First-principles data

LDA run on Cs2AgCl in Cmcm finished: atomic volume = 38.3 A^3/atom
PBEsol run on Ba2CaSrNb2O9 in P-3m1 finished: atomic volume = 15.1 A^3/atom
HSE06 run on ordered TiS1.5Te0.5 in P3m1 finished: calculated band gap Eg = 0.00 eV
HSE06 run on SrRh2P2 in P3221 (remark: doubtful) finished: harmonic mean of the directional hole effective masses = 0.527 m_0